Calculated properties

Q: What does MACE-MPA-0 (machine-learned potential) give for RhSnTe (rhodium tin telluride) (space group P2₁/c) (biaxially strained by +3% in the (010) plane, cell otherwise fixed)?
A: The strain energy per atom is 23.23 meV atom⁻¹ and the direction-averaged in-plane stress σ_ip (positive for tension) is 4.999 GPa.

Task: estimate the AM05 result for the Fe-Pt compound Fe₃Pt (space group P4/mmm).
Answer: mean density of states in a window of roughly ±0.2 eV centred on E_F 0.942 states/eV per atom, avg. Fermi velocity v_F 2.615 10⁵ m/s, spin polarization around the Fermi energy -61.24 %, largest local magnetic moment (spin contribution) 2.781 Bohr magnetons and relative total energy (P2/m phase taken as zero) -23.81 meV atom⁻¹
When Fe3Pt (ordered fcc, Pm-3m) is measured, the ordered moment is 2.7 μB (for Fe).

Task: estimate the MACE-MPA-0 (machine-learned potential) result for CsRbAgBi (space group P21/m).
Answer: average volume per atom 42.6 Å3/atom

Task: estimate the r2SCAN meta-GGA result for ordered Tl₂S₀.₅Se₀.₅ (space group C2/m).
Answer: calculated band-gap energy 0.00 eV

Task: estimate the DFT-LDA result for 8H-SiC (space group P6₃mc) (shear strain of +5.4% between the [11-20] and [1-100] directions).
Answer: strong-absorption edge at α = 10 × 10⁴ cm⁻¹ 4.539 eV, spectral reflectance at 589 nm 22.89 %, index of refraction n for 589 nm light 2.835, 589 nm extinction coefficient 0.000, index of refraction n for 193 nm light 3.987 and 193 nm extinction coefficient 2.096
In experiments on unstrained SiC (phase not stated), the refractive index is 2.68 (average index).

Task: estimate the BLYP result for Cd₃SeTe₂ (space group P-3m1).
Answer: mean density of states in a window of roughly ±0.2 eV centred on E_F 0.465 states/eV per atom

Task: estimate the DFT (PBEsol) result for Lu₆O₃N₂ (space group C2/m) ((100) biaxial strain, ε = +1.5%).
Answer: average volume per atom 14.2 Å3/atom

Q: What does HSE06 hybrid DFT give for the Zr-Nb-Ir compound Zr₃Nb₃Ir₂ (space group Pmm2)?
A: The lowest optical phonon frequency at Γ (imaginary shown as negative) is 111.8 cm-1.

Q: What does PET-OMat-S (machine-learned potential) give for Fe4CoMn3 (space group P4/mmm)?
A: The G_H is 86.81 GPa, the isotropic Young's modulus in the Voigt–Reuss–Hill (VRH) scheme is 203.1 GPa, the C11 is 269.4 GPa, the C12 is -3.19 GPa, the C13 is 63.20 GPa and the C33 is 146.7 GPa.

Q: What does DFT (PBEsol) give for TiVB₂ (titanium vanadium boride) (space group Pmc2₁) (under 10 GPa pressure)?
A: The calculated band-gap energy is 0.00 eV.

Task: estimate the DFT (PBEsol) result for the W-Co compound WCo₅ (space group Amm2) (at the lattice parameters of WIr₅).
Answer: total magnetic moment per atom 1.19 Bohr magnetons per atom

Q: What does DFT (PBEsol) give for MgZn₂SeTe₂ (space group Immm)?
A: The crystal density is 6.112 g cm⁻³, the mean nearest-neighbor separation is 2.723 angstrom, the a-axis length is 3.947 angstrom, the unit-cell parameter b is 5.521 angstrom, the cell parameter along the c axis is 12.20 angstrom and the average nearest-neighbor distance at the 6-coordinate Zn site is 2.792 angstrom.

Q: What does r2SCAN meta-GGA give for Ba3Mg2Cu2Sb4 (space group P-3m1)?
A: The directionally averaged hole effective mass (harmonic mean) is 0.155 m₀, the G_H is 30.04 GPa, the isotropic Young's modulus in the Voigt–Reuss–Hill (VRH) scheme is 73.26 GPa, the C11 is 89.89 GPa and the C12 is 26.99 GPa.

Q: What does PET-MAD-S 1.6 (machine-learned potential) give for the Li-Mg-Ir-Sn compound LiMgIr₄Sn₄ (space group Pmm2) ((001) biaxial strain, ε = +0.75%)?
A: The average volume per atom is 18.6 Å3/atom.

Q: What does rVV10 give for C14H24N2NiO15P4 (space group C2/c) (+1% biaxial strain in the (001) plane)?
A: The largest local magnetic moment (spin contribution) is 1.592 Bohr magnetons.

Task: estimate the GFN1-xTB (tight binding) result for TaNb10 (space group C2/m) (+1.5% biaxial strain in the (001) plane).
Answer: strain energy per atom 4.464 meV atom⁻¹ and direction-averaged in-plane stress σ_ip (positive for tension) 2.079 GPa

Task: estimate the SCAN result for tetragonal BaTiO₃ (shear strain of +5.4% between the [100] and [001] directions).
Answer: 50th-percentile optical transition energy 7.207 eV, strain energy per atom 12.35 meV atom⁻¹ and shear stress σ_s 5.843 GPa

Task: estimate the mBEEF result for PdGe (palladium germanide) (space group P6₃/mmc).
Answer: E_form -0.48 eV per atom

Q: What does r2SCAN meta-GGA give for CrRuP (chromium ruthenium phosphide) (space group Pnma) ((001) biaxial strain, ε = +0.8%)?
A: The total magnetic moment per atom is 0.00 Bohr magnetons per atom.

Q: What does vdW-DF-cx give for a sheet of SnMgSSe (remark: without LO-TO splitting)?
A: The maximum zone-center phonon frequency (no LO-TO splitting) is 444 cm-1.

Q: What does DFT-LDA give for the Y-Ir-Ag-Al compound YIrAgAl₅ (space group C2/m)?
A: The calculated band-gap energy is 0.00 eV.

Q: What does r2SCAN meta-GGA give for YCuO₃ (yttrium copper oxide) (space group R-3c) (biaxially strained by +1.6% in the (0001) plane, cell otherwise fixed)?
A: The mean density of states in a window of roughly ±0.2 eV centred on E_F is 0.244 states/eV per atom, the strain energy per atom is 7.802 meV atom⁻¹ and the direction-averaged in-plane stress σ_ip (positive for tension) is 7.070 GPa.

Q: What does HSE06 hybrid DFT give for ordered TaRhAs₀.₇₅P₀.₂₅ (space group Pm)?
A: The mean density of states in a window of roughly ±0.4 eV centred on E_F is 0.383 states/eV per atom.

Q: What does SCAN give for KCrOsO6 (space group P312)?
A: The average volume per atom is 14.6 Å3/atom.